DFT results

Crystal	Space group	System	Functional	Charge gap of the paramagnetic DMFT solution [eV]	Largest long-time local moment (z component, paramagnetic DMFT) [μB]	Largest equal-time local moment along one axis in DMFT [μB]
Fe5Hf3Nb2Sb5	Imm2	double counting: fixed, bands: r2scan, kelvin: 600	r²SCAN+DMFT at 600 K with a fixed double counting, paramagnetic	0.0	0.63	1.74